First-principles data

- monoclinic gallia, (Be_{Ga}–Vac_{O}) defect complex: r²SCAN metastable trap level Et − Ev (+/0) 3.17 eV, metastable acceptor ionization energy (0/-) 2.11 eV
- alpha-aluminium oxide (R-3c), (C_{O}–Si_{Al}) defect complex: r²SCAN metastable trap level Et − Ev (4+/3+) 0.60 eV, metastable trap level Et − Ev (-/2-) 7.07 eV, metastable trap level Et − Ev (2-/3-) 6.55 eV
- monoclinic HfZrO₄ (hafnium zirconate) (Pc), (La_{Zr}–Y_{Hf}) defect complex, ordered mixed crystal: r²SCAN metastable acceptor ionization energy (0/-) 0.31 eV, metastable trap level Et − Ev (-/2-) 0.24 eV
- monoclinic hafnium dioxide (P2₁/c), (C_{O}–Fᵢ) defect complex: HSE (remark: C_O–F_i can rearrange into a lower defect) metastable trap level Et − Ev (2-/3-) 3.13 eV, metastable trap depth Ec − Et (2-/3-) 2.56 eV
- zinc-blende SiGe, Hᵢ defect, ordered mixed crystal: r²SCAN metastable trap level Et − Ev (+/0) 0.55 eV, metastable acceptor ionization energy (0/-) 0.03 eV
- β-trisilicon tetranitride (P6₃/m), (Vac_{Si}–Oᵢ) defect complex: HSE (remark: v_Si–O_i(+2) can rearrange into a lower defect; v_Si–O_i can rearrange into a lower defect) metastable trap level Et − Ev (2+/+) 1.60 eV, metastable trap depth Ec − Et (2+/+) 4.18 eV
- bixbyite indium sesquioxide, (N_{O}–Vac_{In}) defect complex: r²SCAN metastable trap level Et − Ev (4+/3+) 0.67 eV, metastable trap level Et − Ev (3+/2+) -0.34 eV, metastable trap level Et − Ev (2+/+) 1.54 eV, metastable trap level Et − Ev (+/0) 1.55 eV
- cubic Sc2O3 (Ia-3), Mg on Sc's site next to Si on Sc's site: r²SCAN metastable acceptor ionization energy (0/-) 4.54 eV, metastable trap level Et − Ev (-/2-) 4.39 eV